rev-vdW-DF2 with HSE06 band edges gives interstitial B in luzonite Ga3AlAs4 (space group P-43m) (an ordered alloy, with the pure elements as reservoirs) (remark: a lower state may be missing; not checked against measurements) a defect formation energy at mid-gap of 3.90 eV and an equilibrium charge state for a mid-gap Fermi level of 1 e.

HSE06 on r2SCAN geometries gives an O atom (bonded to 2 Ga; 3.48 Å from the defect) at interstitial H (charge -1; as a hydroxyl; nearest metals Ga at 2.4 Å, Ga at 2.8 Å, Zn at 2.8 Å, In at 2.9 Å and In at 3.1 Å) in amorphous In-Ga-Zn oxide (In:Ga:Zn = 2:3:1) (remark: such values missed their lab check; a learned potential made the glass; it may ionize in a larger cell; metals trap two of the electrons, and in HSE06 such forms are almost never as stable as charge +1; includes a lasting rearrangement of the glass; the sign means little, as η is near 1) an electric quadrupole coupling constant C_Q of the O-17 nucleus of 4.62 MHz.

rev-vdW-DF2 gives an ordered monolayer of the carboxylic acid C12H22O2 (R-COOH → RCOO* + H*, R = undec-10-enyl, H* on a surface anion) on clean monoclinic ZrO$_2$($\bar{1}$11) (2.25 × 10¹⁴ molecules/cm², 1 per cell) (remark: not checked against measurements) an average reaction energy per adsorbate (uncoated surface and gas as reference, negative = favourable) of -3.07 eV and an energy change per unit area on reaction of the gas with the uncoated surface (negative if energy is released) of -6.9 eV/nm².

HSE06 predicts that substitutional rhenium on the silicon site in 4H-silicon carbide (4H polytype, charge +2, spin 1/2, on the quasi-cubic site of Si, about C1 symmetry, nucleus: Si with 4 C at 1.86 to 1.92 Å, 3.11 Å from the atom with the most spin, mean of 3 alike) has a Voronoi spin population of the atom of 0.022 electrons, a spin-up minus spin-down s occupation in the atom's PAW sphere of 0.005 electrons, a local p-channel spin population (PAW-sphere projection) of 0.012 electrons and a d-orbital spin population in the atom's PAW sphere of 0.001 electrons.